crystal, space group, functional, magnetization M [μB/atom]
tetragonal AlReSi, I4mm, r2SCAN+rVV10, 0.00
Cu3Ga5, I4/mcm, r2SCAN, 0.00